At the PBEsol+DMFT level, a neutral Se vacancy (site 3 of 7) in NbW3Se7Te (P3m1) (48-atom cell) shows a largest long-lived d-shell local moment in the paramagnetic state of 0.236 Bohr magnetons and a max. d-shell μ_inst of 1.711 Bohr magnetons.

At the PBEsol+DMFT level, Mo6CoPt (P4/mmm) shows a largest long-lived d-shell local moment in the paramagnetic state of 0.450 Bohr magnetons and a max. d-shell μ_inst of 1.767 Bohr magnetons.

According to PBEsol+DMFT, F_O in rhombohedral NiO₆PbSr₃ (No. 167) (1 in 24) has a largest long-lived d-shell local moment in the paramagnetic state of 1.864 Bohr magnetons and a max. d-shell μ_inst of 1.903 Bohr magnetons.

At the PBEsol+DMFT level, neutral Vac_Co in tetragonal Co₄NiSi₅ (No. 83) (30-atom cell) shows a largest long-lived d-shell local moment in the paramagnetic state of 0.150 Bohr magnetons and a max. d-shell μ_inst of 1.310 Bohr magnetons.

At the PBEsol+DMFT level, Cu_V (site 1 of 3) in monoclinic V₅S₈ (pentavanadium octasulfide) (No. 12) (1 in 10) shows a largest long-lived d-shell local moment in the paramagnetic state of 1.808 Bohr magnetons and a max. d-shell μ_inst of 2.319 Bohr magnetons.

At the PBEsol+DMFT level, the (100) face of tetragonal Ga₅MoSc₂ (No. 107) (9.2 Å film) shows a largest long-lived d-shell local moment in the paramagnetic state of 0.367 Bohr magnetons, a max. d-shell μ_inst of 1.836 Bohr magnetons and a m*/m_band of 1.095.

At the PBEsol+DMFT level, tetragonal BFeSr (No. 129) shows a largest long-lived d-shell local moment in the paramagnetic state of 0.573 Bohr magnetons and a max. d-shell μ_inst of 1.747 Bohr magnetons.

At the PBEsol+DMFT level, Na2MnZrSe4 (P2/m) (remark: not the ground state) shows a largest long-lived d-shell local moment in the paramagnetic state of 4.781 Bohr magnetons and a max. d-shell μ_inst of 4.804 Bohr magnetons.

At the PBEsol+DMFT level, neutral Mn_Sb in cubic CrMnRuSb (No. 216) (32-atom cell) shows a largest long-lived d-shell local moment in the paramagnetic state of 3.918 Bohr magnetons and a max. d-shell μ_inst of 4.025 Bohr magnetons.

According to PBEsol+DMFT, neutral Vac_O in hexagonal CFKMnO₃ (No. 188) (42-atom cell) (remark: not the ground state) has a largest long-lived d-shell local moment in the paramagnetic state of 4.880 Bohr magnetons and a max. d-shell μ_inst of 4.892 Bohr magnetons.

At the PBEsol+DMFT level, the (11-20) face of ilmenite nickel titanate (10.0 Å film) (remark: not the ground state) shows a largest long-lived d-shell local moment in the paramagnetic state of 1.873 Bohr magnetons and a max. d-shell μ_inst of 1.912 Bohr magnetons.

At the PBEsol+DMFT level, hexagonal Mn₆ScSn₆ (No. 191) shows a largest long-lived d-shell local moment in the paramagnetic state of 2.313 Bohr magnetons and a max. d-shell μ_inst of 2.844 Bohr magnetons.

At the PBEsol+DMFT level, orthorhombic Fe₆Ga₆Hf (No. 71) shows a largest long-lived d-shell local moment in the paramagnetic state of 1.484 Bohr magnetons and a max. d-shell μ_inst of 2.180 Bohr magnetons.

At the PBEsol+DMFT level, neutral Vac_Sc (next to 5 Al, 7 Fe and 4 Sc) in orthorhombic AlFeSc (No. 38) (36-atom cell) shows a largest long-lived d-shell local moment in the paramagnetic state of 1.401 Bohr magnetons and a max. d-shell μ_inst of 2.189 Bohr magnetons.

According to PBEsol+DMFT, tetragonal Au₄MnZn₃ (No. 123) (remark: not the ground state) has a largest long-lived d-shell local moment in the paramagnetic state of 3.824 Bohr magnetons and a max. d-shell μ_inst of 3.909 Bohr magnetons.

At the PBEsol+DMFT level, In2V2O7 (C2/m) shows a largest long-lived d-shell local moment in the paramagnetic state of 0.766 Bohr magnetons and a max. d-shell μ_inst of 1.599 Bohr magnetons.

According to PBEsol+DMFT, a neutral O interstitial in Sr2MoAlO6 (Fm-3m) (40-atom cell) has a largest long-lived d-shell local moment in the paramagnetic state of 0.713 Bohr magnetons and a max. d-shell μ_inst of 1.649 Bohr magnetons.

According to PBEsol+DMFT, Sc_Ba in cubic BaMoO₃ (25% Sc) has a largest long-lived d-shell local moment in the paramagnetic state of 0.715 Bohr magnetons and a max. d-shell μ_inst of 1.845 Bohr magnetons.

According to PBEsol+DMFT, trigonal AgCo₃Ir₂ (No. 156) has a largest long-lived d-shell local moment in the paramagnetic state of 0.805 Bohr magnetons, a max. d-shell μ_inst of 1.639 Bohr magnetons and a m*/m_band of 2.064.

According to PBEsol+DMFT, the (10-10) face of hexagonal Co₂Sc (No. 194) (8.2 Å film) has a largest long-lived d-shell local moment in the paramagnetic state of 0.868 Bohr magnetons, a max. d-shell μ_inst of 1.574 Bohr magnetons and a m*/m_band of 1.913.

At the PBEsol+DMFT level, trigonal BaNiO₂ (No. 152) shows a largest long-lived d-shell local moment in the paramagnetic state of 1.873 Bohr magnetons and a max. d-shell μ_inst of 1.911 Bohr magnetons.

According to PBEsol+DMFT, hexagonal GeMn₃ (No. 194) has a largest long-lived d-shell local moment in the paramagnetic state of 3.069 Bohr magnetons and a max. d-shell μ_inst of 3.357 Bohr magnetons.

At the PBEsol+DMFT level, a neutral S vacancy in MnS2O6F2 (P-3) (33-atom cell) shows a largest long-lived d-shell local moment in the paramagnetic state of 3.312 Bohr magnetons and a max. d-shell μ_inst of 3.489 Bohr magnetons.

At the PBEsol+DMFT level, orthorhombic AsPRu₂Y (No. 42) shows a largest long-lived d-shell local moment in the paramagnetic state of 0.068 Bohr magnetons, a max. d-shell μ_inst of 1.445 Bohr magnetons and a m*/m_band of 1.077.